Crystal; Symmetry; Case; Theory; Lattice constant a [Å]; Volumetric mass density [g/cm3]; Mean distance to the closest neighbouring atom [Å]; Shortest center-to-vertex distance in the Rb coordination polyhedron [Å]; Longest Rb bond length in the first coordination shell [Å]; ⟨ε⊥⟩ [%]
Rb4GaVF12; P-3m1; -3% uniaxial strain along [0001]; PBEsol; 5.934; 3.805; 2.047; 2.671; 2.971; 0.356